Computed values

Crystal & Symmetry & Case & Functional & E$_{onset}$ (α = 10 μm⁻¹) [eV] & Optical reflectance for 589 nm light [%] & RI at 589 nm & Optical constant k at λ = 589 nm & RI at 193 nm & Optical constant k at λ = 193 nm & observed \\
\hline
aluminum tetraoxycarbide (Al$_4$CO$_4$) & Cmc2$_1$ & +1% uniaxial strain along [100] & DFT (r2SCAN) & 5.639 & 8.385 & 1.815 & 0.000 & 2.270 & 0.411 & unstrained Al4CO4 (orthorhombic): refractive index 2.01 (at 589 nm, greatest principal value) \\